Computed values

| Compound | Symmetry | System | Theory | Result |
|---|---|---|---|---|
| orthorhombic Hf₄ScNb₁₁C₁₆ | Immm, #71 | - | HSE03 | density of states N(E) averaged over approximately EF ± 0.4 eV 0.268 states/eV per atom |
| α-Ti | P63/mmc | Ga substituting for Ti, 5.56% Ga | HSE06 hybrid DFT | density of states N(E) averaged over approximately EF ± 0.4 eV 0.654 states/eV per atom |
| tetragonal NbPd₁₄Ag | P4/mmm, #123 | - | r2SCAN+SOC | density of states N(E) averaged over approximately EF ± 0.4 eV 1.009 states/eV per atom |
| Nb2Fe3Co | R-3m | Pd substituting for Co, 1 in 4 | HSE06 hybrid DFT | density of states N(E) averaged over approximately EF ± 0.4 eV 0.537 states/eV per atom; spin polarization ratio near the Fermi energy 43.48 %; net spin magnetisation per cell 43.21 Bohr magnetons; highest spin magnetic moment among all atomic sites 3.176 Bohr magnetons |